First-principles data

When the lead selenide PbSe (Cmcm, orthorhombic) is calculated with r2SCAN+rVV10 (remark: without LO-TO splitting), the top zone-centre optical mode is 143 cm⁻¹.
When LiBiTeO6 (Imma) (+1.5% biaxial strain in the (001) plane) is calculated with PET-OMat-S+D3(BJ) (machine-learned potential), the average volume per atom is 16 Å3/atom.
We ran HSE06@PBE on Mg<sub>3</sub>PbS<sub>2</sub>Se<sub>2</sub> (Cmm2, orthorhombic) (on the lattice of CdMg3S2Se2) and found that its calculated lowest direct band-gap energy E<sub>dir</sub> is 2.297 eV.
We ran PBEsol on Zn2GeSiN4 (P21) (-3% biaxial strain in the (001) plane) and found that its lattice parameter a is 5.184 angstrom, its lattice constant b is 4.949 angstrom, its c is 6.484 angstrom, its density ρ is 5.740 g/cc, its average nearest-neighbor distance is 1.826 angstrom and its shortest center-to-vertex distance in the Ge coordination polyhedron is 1.833 angstrom.